DFT results

According to HSE, Bi_Si (5-fold site) in BaPdSi3 in I4mm, No. 107 (1-in-15 replacement) has a substitution energy of 0.21 eV.
At the PET-MAD-S 1.6 (machine-learned potential) level, Ga_Sn (site 2 of 3) in Ir5Sn7 in I4mm, No. 107 (1-in-21 replacement) shows a substitution energy of -0.06 eV.
According to r2SCAN+D3(BJ), Hf_W in monoclinic MgWO4 (1-in-8 replacement) (remark: doubtful: it includes the strain energy of another functional's geometry) has a substitution energy of 1.42 eV.
According to GGA-PBEsol, Ni_Pt (site 2 of 4) in CaY3Pt8 in P3m1, No. 156 (1-in-24 replacement) has a substitution energy of 0.66 eV.
According to GAM, Ni_Cu (site 2 of 2) in Cu3Sn in I4/mmm, No. 139 (1-in-24 replacement) (remark: doubtful: it includes the strain energy of another functional's geometry) has a substitution energy of -0.49 eV.
According to DFT-LDA, Sn_Zn in kesterite Cu2ZnGeS4 in I-4, No. 82 (1-in-5 replacement) (remark: doubtful: it includes the strain energy of another functional's geometry) has a substitution energy of 2.21 eV.
According to OFR2, Ta substituting for W in VWCr2 in P4/mmm (1 in 8) (remark: doubtful: it includes the strain energy of another functional's geometry) has a substitution energy of 0.15 eV.
According to rev-vdW-DF2, Se substituting for Te (5-fold site) in La4Te7 in Cmm2 (1 in 21) (remark: doubtful: it includes the strain energy of another functional's geometry) has a substitution energy of -0.51 eV.
According to r2SCAN-L, Co substituting for Mo in MoO3-II in P21/m (1 in 8) (remark: doubtful: it includes the strain energy of another functional's geometry) has a substitution energy of 7.28 eV.
According to HSE, Nb_Ta (site 2 of 3) in TiTa5C3 in R3, No. 146 (1-in-20 replacement) has a substitution energy of 0.20 eV.
At the GGA-PBEsol level, Si_As in Pt5NiAs in Pmmm, No. 47 (1-in-4 replacement) shows a substitution energy of -1.43 eV.
At the HSE level, Sr_La in CaLaPd5P2 in P4/mmm, No. 123 (1-in-4 replacement) shows a substitution energy of 1.06 eV.